{"compound": "beta-gallia", "system": "zirconium–oxygen defect pair (Zr_Ga–O_i), charge 0, spin 1/2, on the Ga site with 6 O at a mean 2.00 Å, about C1 symmetry, nucleus: Ga with 6 O at 1.86 to 2.18 Å, 3.35 Å from the atom with the most spin", "method": "r2SCAN on HSE06 geometries", "remark": "this charge is never the stable one; the isotropic part lacks core polarization; in a test radical the isotropic part was over 25% off the all-electron value", "isotropic ⁶⁹Ga hyperfine coupling a [MHz]": -33.4, "axial ⁶⁹Ga hyperfine coupling b (A∥ = a + 2b) [MHz]": 0.87}
{"compound": "Zn adatom on Zr(0001)", "method": "r2SCAN+rVV10", "remark": "this method missed its lab check on barriers; the slab's magnetism may be an artefact", "hopping diffusion barrier in the easiest direction [eV]": 0.197}
{"compound": "CH3C(O)CHCCH2 on Si-terminated IrSi(011) (cell axes b < a < c) pre-covered with 15.3 Si/nm²", "system": "1.57 nm² cell", "method": "rev-vdW-DF2", "remark": "the surface itself rearranges; the layer is metastable", "net Bader charge on the adsorbate [e]": -2.67, "work function change on adsorption [eV]": -0.24, "highest harmonic wavenumber of the adsorbate [cm-1]": 3020}
{"compound": "an O vacancy near the interface of SiO2 on the polar faces of 4H-SiC", "system": "5.2 Å into the amorphous SiO2 from interface 1, the Si face, (0001), of 4H-SiC against SiO2, total charge +1, reaction: Si-H-Si → Si-Si + H on a nearby anion", "method": "HISS + transition-state theory with a kT/h prefactor", "remark": "one path at one site in one model; the products have a lower arrangement; not checked against measurements", "log10 of the zero-point-corrected reverse rate per second (at 125 °C)": -4.6, "log10 of the zero-point-corrected reverse rate per second (at 400 °C)": 2.8}
{"compound": "bare, unpassivated (0001) surface of the α polymorph of Al2O3", "system": "F atom (bonded to Ti) of intact adsorbed TiF4, coverage 0.73 per nm²", "method": "r2SCAN ΔSCF on r2SCAN+rVV10 geometries", "remark": "its lab check passed, but had no case like this; partly dissociated, with a bond stretched by over 18%; less sure, as electrons probably drifted into a level that the hole pulls down", "core-level F 1s binding energy (from the vacuum level of the adsorbate-free surface, calibrated to one measured line) [eV]": 689.48}
{"compound": "amorphous indium gallium oxide with an atomic In:Ga ratio of 1:2", "system": "O atom (bonded to 2 In and 2 Ga; 3.75 Å from the defect) at an O vacancy holding two H (charge +2; as one H on metal and a hydroxyl; the missing O was bonded to 2 In and 1 Ga; nearest metals Ga at 1.9 Å, In at 2.7 Å, Ga at 3.0 Å, Ga at 3.2 Å and In at 3.4 Å)", "method": "HSE06 on r2SCAN geometries", "remark": "such values missed their lab check; a learned potential made the glass", "quadrupole coupling C_Q of ¹⁷O [MHz]": 3.40}
{"compound": "the reaction SiI2CH3* → SiICH3* + I* on Si-terminated C49-TiSi2(021) (axes a < c < b)", "method": "harmonic transition-state theory on rev-vdW-DF2", "remark": "this method missed its lab check on barriers; the surface itself rearranges", "log10 of the forward rate constant in s⁻¹ (200 °C)": 10.5, "log10 of the forward rate constant in s⁻¹ (300 °C)": 10.9, "log10 of the forward rate constant in s⁻¹ (400 °C)": 11.2, "log10 of the backward rate constant in s⁻¹ (300 °C, per site at unit coverages)": 3.9}
{"compound": "cobalt at a Σ5 (001) twist grain boundary in face-centered cubic iridium", "system": "substituting for Ir, 2.71 solute atoms per nm²", "method": "LDA", "remark": "the functionals differ on the solute's moment", "magnetic moment of the Co solute [μB]": 0.69}
{"compound": "the reaction Ru(acac)2(CO)2* → Ru(acac)2(CO)* + CO* on Ru(10-15) precovered with 8.9 H per nm²", "system": "1.69 nm² cell, acac: acetylacetonate", "method": "harmonic transition-state theory on optB88-vdW//rev-vdW-DF2", "remark": "the same calculation in rev-vdW-DF2 missed its lab check on clean surfaces' barriers; may be too fast, as any rise to the separated fragments isn't counted", "log10 of the forward rate constant in s⁻¹ (200 °C)": 12.3, "log10 of the forward rate constant in s⁻¹ (300 °C)": 12.4, "log10 of the forward rate constant in s⁻¹ (400 °C)": 12.5}
{"compound": "Sr and Ge co-doped wurtzite AlN (8.33% and 8.33% of cation sites, respectively)", "system": "stress-free, one quasi-random Al40Sr4Ge4N48 cell, uniform polarization reversal through the layered hexagonal structure", "method": "r2SCAN+rVV10", "remark": "not checked against measurements", "switching barrier [meV per formula unit]": 323.3, "energy of the reversed state relative to the start, with the dopants left in place [meV per formula unit]": 5.3, "spontaneous polarization (half the charge switched along c) [μC/cm²]": 130.4}
{"compound": "third transition state in the aqueous cleavage of the B-O bond of B(OH)2-OSi(OH)3 (a cluster model of borosilicate glass) by H3PO4", "system": "4 further explicit waters, etchant at 1 mol/L, associative path; at this point: B-O breaks", "method": "ωB97M-V/SMD//B3LYP-D4", "B-O Wiberg bond order (bond to the leaving group)": 0.27, "intrinsic atomic orbital charge on the central B [e]": 0.93, "intrinsic atomic orbital charge on the leaving O [e]": -0.84}
{"compound": "W_6 on clean monoclinic WO3(001)", "system": "lowest form found, unreacted with the surface", "method": "r2SCAN+rVV10", "remark": "this method missed its lab check; includes a change of depth between the clusters; rests on an intact structure that is metastable against reacting with the surface", "energy to split into adsorbed clusters of 4 and 2 atoms [eV]": 0.76}
{"compound": "one Li adatom on freestanding perfect 1H-WSe2 monolayer with the in-plane lattice expanded by 6% biaxially", "system": "at the transition state for passing through", "method": "r2SCAN+rVV10", "deformation energy of the sheet [eV]": 1.73}
{"compound": "H-terminated diamond(111)", "system": "reaction SiH3(g) + H* → SiH4(g) (abstraction by a radical) at a surface C atom, 0.88 nm² cell", "method": "transition-state theory on HSE06-D3(BJ)//r2SCAN+rVV10 with a CCSD(T) cluster correction", "remark": "r2SCAN+rVV10 missed its lab check on barriers", "log10 of the rate of crossing the barrier in s⁻¹ (from the gas at 1 Torr, per free site, 700 °C)": 1.5, "log10 of the rate of crossing the barrier in s⁻¹ (from the gas at 1 Torr, per free site, 900 °C)": 2.1, "log10 of the rate of crossing the barrier in s⁻¹ (from the gas at 1 Torr, per free site, 1100 °C)": 2.6}
{"compound": "wurtzite gallium(III) nitride", "space_group": "P63mc, No. 186", "system": "manganese–fluorine defect pair (Mn_Ga–F_i), charge +1, spin 1, about Cs symmetry, nucleus: Mn with 1 F at 1.85 Å and 4 N at 1.87 to 1.91 Å, part of the defect and with the most spin", "method": "PBEsol on HSE06 geometries", "remark": "not checked against measurements; may be spin-contaminated", "quadrupole coupling eQVzz/h of ⁵⁵Mn [MHz]": -60.3}
{"compound": "ZnTe", "space_group": "F-43m", "system": "vacancy of Te next to interstitial H, charge +1, C2v symmetry, local vibrational mode: the highest of 4 found about its light atoms, an asymmetric Zn-H-Zn stretch", "method": "r2SCAN", "remark": "rough, as the stretch pulls hard on its neighbours", "isotope shift of the harmonic wavenumber (D in place of the defect's H) [cm-1]": -317.0, "harmonic H/D wavenumber ratio (D in place of the defect's H)": 1.411}